Formula, Symmetry, Functional, Result
CuSe (copper selenide), P6_3mc, DFT (r2SCAN), density of states at the Fermi level 0.73 per eV per atom
Sr3AgZn3 intermetallic, C2/m, DFT (r2SCAN), volume per atom 28 Å³ per atom
C3H10N10O2, P-1, r2SCAN+rVV10, mean Bader charge on carbon atoms 1.21 e; mean Bader charge on hydrogen atoms 0.36 e; mean Bader charge on oxygen atoms -0.59 e; mean Bader charge on nitrogen atoms -0.61 e
Y2Ni2Ag intermetallic, Cmmm, DFT (r2SCAN), volume per atom 19 Å³ per atom